With r²SCAN+rVV10, we obtain for TaW3S7Te (P3m1) a D(E) averaged from about 0.4 eV below to about 0.4 eV above EF of 0.201 states/eV per atom.